First-principles data

compound  case  functional  remark  result
clean Cu(111)  surface Cu atom (bonded to 9 Cu, and to N of the adsorbate; 0.2 Å above the adsorbate-free surface's top heavy atom) beside intact adsorbed SiH2(NEt2)2, θ = 0.67 nm⁻²  RPBE ΔSCF on r2SCAN+rVV10 geometries  its lab check passed, but had no case like this  Cu 2p3/2 binding energy (referenced to the Fermi level, calibrated to one measured line) 932.56 eV; Cu 2p3/2 binding energy shift relative to the substrate peak -0.25 eV
bare, unpassivated (111) Cu2O  surface Cu atom (bonded to O, and to F of the adsorbate; 0.7 Å below the adsorbate-free surface's top heavy atom) beside reacted HF (split into F (on Cu) and H (on O)), θ = 0.81 nm⁻²  HSE06 ΔSCF on r2SCAN+rVV10 geometries  its lab check passed, but had no case like this; another termination may be more stable; the surface is metastable, as it has a lower form; includes a rearrangement of the slab; its calibration, in a metal, may not carry over; other products may be lower; less sure for a transition metal in a compound  Cu 2p3/2 BE (vs. E_vac of the adsorbate-free surface, one-point calibration to experiment) 937.39 eV